Calculated properties

DD-RSH-CAM predicts that indium replacing gallium in Ag2 Ga2 S1 Se3 [C2] (1 in 8) has a calculated widest DOS gap near the Fermi level E_F of 2.006 eV and a calculated energy of the lowest unoccupied state relative to the highest occupied state of 2.006 eV. DFT-HSE06 predicts that the In2 Mg4 N1(110) surface [I4₁/amd] (4.6 Å film) (remark: doubtful: it includes the strain energy of another functional's geometry) has a surface formation energy of 0.94 J m⁻². rev-vdW-DF2 gives the Ba2 S2 Se2 Ta1(100) surface [I4/mmm] (4.8 Å film) a mean density of states in a window of roughly ±0.2 eV centred on E_F of 0.698 states/eV per atom. DFT-PBEsol predicts that neutral interstitial nickel in Bi2 Ni1 O6 [Pnnm] (36-atom cell, from the pure elements) (remark: doubtful) has a formation energy E_f of 0.04 eV. DFT-PBEsol predicts that O6 Ti1 V3 [R3] has a magnetic moment of 0.36 μ_B/atom. DFT (LDA) predicts that antimony replacing cadmium in B2 Cd1 Ge1 O6 [R3̄] (1 in 4) (remark: doubtful: it includes the strain energy of another functional's geometry) has a substitutional energy of 3.17 eV. DFT-PBEsol gives a neutral zinc-site vacancy in In1 Ni1 Ti1 Zn1 [F4̄3m] (32-atom cell, from the pure elements) a formation energy E_f of -0.26 eV. DFT-PBEsol predicts that the Au1 Sb1 Te1(110) surface [C2/c] (12.6 Å film) has an ionization energy of 4.62 eV. DD-r²SCANH predicts that BeZnSe2 [Pmc21] has a calculated band gap of 3.95 eV. DFT-HSE06 predicts that a neutral palladium-site vacancy in Ag1 Ca2 Pd3 [R3̄m] (24-atom cell, from the pure elements) (remark: doubtful: it includes the strain energy of another functional's geometry) has a formation energy E_f of 1.96 eV. MGGAC predicts that Th7Te12 [P-6] has a mean density of states in a window of roughly ±0.4 eV centred on E_F of 0.342 states/eV per atom. DFT-r2SCAN predicts that the Cu1 Se1 Y2(100) surface [Cmcm] (15.4 Å film) has a mean density of states in a window of roughly ±0.2 eV centred on E_F of 0.707 states/eV per atom. r²SCAN+rVV10 predicts that the I2 O4 Pb3 Te1(010) surface [Amm2] (8.6 Å film) has an electron affinity (EA) of 4.73 eV. DFT-PBEsol gives a thin (100)-oriented layer of Co5 Cr1 (about 7 Å thick ({110} on the underlying cubic axes), with Mn for the outermost Co) (remark: doubtful) a mean density of states in a window of roughly ±0.2 eV centred on E_F of 1.188 states/eV per atom, a DOS spin polarization near E_F of -22.50 % and a largest local magnetic moment (spin contribution) of 3.165 μ_B. PET-OMAD-S (machine-learned potential) gives the Ca1 Mg1 Pd1(010) surface [Pnma] (8.6 Å film) a surface formation energy of 0.86 J m⁻². HISS gives the (10-10) surface of BaY3Ru [P63/mmc] (20.2 Å film) a calculated band gap of 0.00 eV.